Q: What does r²SCAN with half a core hole give for an O atom (neighbours Ga at 1.86 Å (which has 4 O), In at 2.06 Å (5 O), In at 2.20 Å (5 O)) in amorphous InGaZnO4 (cooled at 3 K/ps) (defect-free, quenched sample 2, rearranged to a lower form, 1 eV broadening, energy scale calibrated to ZnO's measured peak) (remark: such values missed their lab check; a learned potential made the glass)?
A: The onset energy of the oxygen K-edge NEXAFS spectrum at the 0.25 Mb level is 531.65 eV, the O K-edge XAS intensity-weighted average energy (IWAE, 528–548 eV) is 538.67 eV, the photon energy of the 1st of 3 absorption maxima at the oxygen K edge is 533.1 eV, the energy position of oxygen K-edge XANES peak 2 of 3 is 536.7 eV and the photon energy at the 3rd of 3 O K-edge absorption maxima is 546.9 eV.